Simulation summary

Crystal & Symmetry & System & Theory & Remark & Result \\
\hline
CaAl2Se3S & Ccc2 & - & TPSS & doubtful: it includes the strain energy of another functional's geometry & energy of formation -1.33 eV/atom \\
Pb$_5$SSe$_2$Te$_2$ & I4mm & - & CAM-B3LYP+SOC & - & calculated band gap 2.60 eV \\
PbSi$_4$C & Imm2 & uniaxially strained by -1.2% along [010] & HSE06 & - & lowest optical phonon at the zone centre (negative if imaginary) 62.94 cm⁻¹ \\
Pb7Sn3 & C2/m & - & BEEF-vdW & - & energy of formation 0.02 eV/atom \\
W$_2$SiP & P4mm & - & HSE06 & - & calculated band gap 0.00 eV \\
AlSc$_2$N$_3$ & C2/c & - & LAK & - & calculated band gap 1.19 eV \\
CuAg & Pm$\bar{3}$m & in the PdCu lattice & vdW-DF3-opt2 & - & calculated band gap 0.00 eV \\
LiBeAs & P63mc & - & PET-MAD-S 1.6 (machine-learned potential) & - & shear modulus (Hill average) 64.37 GPa; Young's modulus (Hill average) 146.8 GPa; elastic constant C11 163.3 GPa; elastic constant C12 37.39 GPa; elastic constant C13 19.31 GPa; elastic constant C33 138.2 GPa \\